Computed values

- BaPdGe in P213: PBEsol E_f -0.77 eV/atom
- Cd3SSe2 in Cc: r2SCAN+D3(BJ)-ATM+SOC E_f -0.77 eV/atom